Calculated properties

## NbN (I41md), (110) facet, 4.1 Å thick
r2SCAN results
mean nearest-neighbor separation: 2.082 Å
slab thickness between the outermost nuclei: 2.872 Å
shortest nearest-neighbor distance: 2.050 Å

## Co3Rh3MoTi (P4mm), Ru incorporated on the Co sublattice (Ru_Co) (next to 4 Co, 4 Mo and 4 Rh), site fraction 1/12
PET-OMat-S (machine-learned potential) results
substitutional energy: 0.11 eV